Crystal  Case  Method  Remark  O 1s core-level shift (CLS) referenced to the O with H and O as bonded neighbors in isolated gas-phase H$_2$O$_2$ [eV]
Si$_{0.5}$Ge$_{0.5}$(100) with Si–OH and Ge–H on every dimer, alternating sides along the dimer row  O atom (in OH; bonded to H, and to Si of the surface) of reacted H2O2 (split into O (on Si), OH (on Si) and H2O (with OH from the slab, with no bond to the surface)), areal coverage of 0.82 per square nanometer  HSE06 ΔSCF on r2SCAN+rVV10 geometries  not checked against measurements; one random arrangement of the alloy; other products may be lower  -4.31